First-principles data

Q: What does HSE06 give for a nearest-neighbor Liᵢ–Be_{Ga} pair in monoclinic gallium oxide (charge +1, spin 1/2, on the Ga site with 4 O at a mean 1.84 Å, about Cs symmetry, nucleus: O with 1 Be at 1.56 Å and 2 Ga at 1.83 to 1.94 Å, 2.93 Å from the atom with the most spin, mean of 2 alike)?
A: The smallest-magnitude principal value of the ¹⁷O hyperfine tensor is 1.07 MHz, the ¹⁷O HFC principal value Aii (second largest in magnitude) is 1.16 MHz, the ¹⁷O HFC principal value Aii (greatest in magnitude) is -12.4 MHz and the core-polarisation term of the isotropic ¹⁷O HFCC is 3.56 MHz.

Q: What does r2SCAN on HSE06 geometries give for a Pt_{Ti} center in tetragonal strontium titanate (I4/mcm, no. 140) (charge +1, spin 1/2, about C1 symmetry, nucleus: O with 2 Ti at 1.88 to 2.04 Å and 2 Sr at 2.66 to 2.68 Å, 4.24 Å from the atom with the most spin) (remark: some of the distortion may be the host's own; in a test radical the isotropic part was over 25% off the all-electron value)?
A: The isotropic part of the ¹⁷O hyperfine tensor is -3.59 MHz and the electron–nuclear dipolar coupling constant T for ¹⁷O (A∥ = A_iso + 2T) is -3.98 MHz.

Q: What does r2SCAN give for P_Si + H near the 4H-SiC/SiO₂ interface (polar faces) (3.2 Å into the 4H-SiC from interface 1, the Si face, (0001), of 4H-SiC against SiO2) (remark: one site in one model; not checked against measurements)?
A: The defect passivation energy (products minus reactants) for a molecular H₂ reservoir, with EF midway between the VBM and CBM of 4H-SiC is 1.90 eV.

Task: estimate the r2SCAN result for a nearest-neighbor Hᵢ–Be_{Ga} pair in ZB gallium arsenide (charge 0, atom: Be with 3 As at 2.22 to 2.23 Å, part of the defect).
Answer: ground-state partial charge on beryllium from Bader analysis 1.55 e

Q: What does HSE06-D3(BJ)//r2SCAN+rVV10 give for the ligand transfer F* + BBr3 → Br* + BFBr2, which hands Br to a top Ga atom (originally bonded to 5 F) on GaF3(01-12) at its fivefold site (2.01 nm² cell) (remark: not checked against measurements)?
A: The initial-state adsorption energy E_ads (negative values indicate binding) is -1.22 eV, the overall reaction energy, separated reactants to separated products is -0.89 eV, the energy of the adsorbed products relative to the separated reactants, before desorption is -1.13 eV and the reaction energy of the product desorption step is 0.24 eV.

Task: estimate the r2SCAN+rVV10 result for layered hexagonal (held flat) GaN with Ca on 8.33% of the cation sites and Ti on 8.33% of the cation sites (clamped to the wurtzite phase's (0001) plane at +2% biaxial strain, one quasi-random Ga40Ca4Ti4N48 cell).
Answer: crystal volume per cation-sublattice site 22.57 Å^3, c/a lattice parameter ratio 1.445 and σ∥ (mean in-plane stress, tensile positive) -9.3 GPa

Task: estimate the PW6B95-D3(BJ)//ωB97X-D3(BJ) result for the reactant complex of the gas-phase protolysis Ti(NH2)2F2 + NH3 → Ti(NH2)3F + HF (singlet) (remark: not checked against measurements).
Answer: ΔH(298 K) relative to separated reactants -48.2 kJ/mol

Q: What does r2SCAN give for Si in fcc Rh: grain-boundary diffusion, Σ9 (221)[1-10] symmetric tilt (remark: this method missed its lab check)?
A: The migration barrier of the Si_Rh–V_Rh complex in the [1-10] direction is 0.72 eV, the migration barrier of the Si_Rh–V_Rh complex in the [11-4] direction is 1.42 eV, the Em(Si_i) along [1-10], interstitial or interstitialcy is 0.84 eV and the Em(Si_i) along [11-4], interstitial or interstitialcy is 2.78 eV.

Task: estimate the harmonic transition-state theory on rev-vdW-DF2 result for the reaction Rh(CH2CHCH2)(CO)2* → Rh(CH2CCH2)(CO)2* + H* on Si-terminated MnP-type RhSi(011) (axes b < a < c) precovered with 3.8 CH2CHCH2 per nm² (1.58 nm² cell) (remark: this method missed its lab check on clean surfaces' barriers; the layer has a lower arrangement that the search missed; the surface itself rearranges; the barrier may be too low, as DFT didn't follow the whole path; may be too fast, as any rise to the separated fragments isn't counted).
Answer: log10 k_fwd (s⁻¹) at 200 °C -0.6, log10 k_fwd (s⁻¹) at 300 °C 2.0 and log10 k_fwd (s⁻¹) at 400 °C 3.8

Q: What does r2SCAN+rVV10//rev-vdW-DF2 give for the decomposition of surface-bound SiCH₃ to surface-bound CH₃ and silicon adatom on Pt(111) (remark: not checked against measurements)?
A: The ΔrE for separately adsorbed species is 0.75 eV.

Task: estimate the r2SCAN with HSE06 band edges result for a Ni_{In} center in Al₃As₄In (P-43m, no. 215) (an ordered alloy, in the growth that favours it most, with chemical potentials relative to the elements of -0.36 eV for Ni and -0.55 eV for In) (remark: not converged with the cell's size; not checked against measurements).
Answer: defect formation energy of the +1 charge state for EF at the valence band edge 1.73 eV

Task: estimate the ωB97M-V//ωB97X-D3(BJ) result for the gas-phase dissociative electron attachment e⁻ + AsCl2(OiPr) → AsCl2⁻ + OiPr (remark: not checked against measurements; a ground state's spin is unsure).
Answer: Eth (thermochemical, 0 K) 1.47 eV

Task: estimate the RPBE//rev-vdW-DF2 result for the reaction SiHCl3* → SiHCl2* + Cl* on Si-terminated TaSi2(10-12) precovered with 6.5 I per nm² (1.53 nm² cell) (remark: the surface itself rearranges; the layer rearranges into a higher form than its reference, and a lower one may exist; an adsorbed state may be short-lived; the search may have missed a lower arrangement of the layer).
Answer: reverse barrier referenced to the products adsorbed separately 1.50 eV

Q: What does HSE06 give for a missing arsenic atom near the interface of In₀.₅Ga₀.₅As coherently grown on InP(001) (0.8 Å into the In0.5Ga0.5As from interface 1, at a site bonded to 1 Ga + 3 In) (remark: one site in one model; one charge is only metastable; this method missed its lab check)?
A: The E(+1/-1) − EV, with EV of InP is 1.09 eV, the Ec − E(+1/-1), InP is 0.23 eV, the E(0/-1) − EV, with EV of In₀.₅Ga₀.₅As is 0.57 eV, the Ec − E(0/-1), In₀.₅Ga₀.₅As is -0.05 eV, the E(0/-1) − EV, with EV of InP is 1.03 eV and the Ec − E(0/-1), InP is 0.29 eV.

Q: What does a collision-limit estimate on ωB97M(2)//PBE0-D3(BJ) give for the gas-phase reaction VMe4 → VMe3 + Me (remark: not checked against measurements)?
A: The log10 of an upper bound on the high-pressure rate constant in s⁻¹ at 400 °C is 0.0.

Task: estimate the r2SCAN+rVV10 result for the band of the antisymmetric deformation of CH3 bonded to N (the lower in wavenumber of 2 such; one mode per cell) at the reacting site before the step O-Hf(NEtMe)(OH)2* + H2O → O-Hf(OH)3* + HNEtMe (earlier: Hf(NEtMe)4 binds at O-H and loses NEtMe as HNEtMe, then H2O replaces the grafted group's NEtMe with OH, releasing HNEtMe (twice)) on α-cristobalite SiO₂(101) with a single-silanol density of 4.9 nm⁻² (1.6 nm² cell) (remark: such values missed their lab check in r2SCAN+rVV10).
Answer: ω_harm 1460 cm-1 and harmonic vibrational frequency upon H-to-D isotopic substitution 1049 cm-1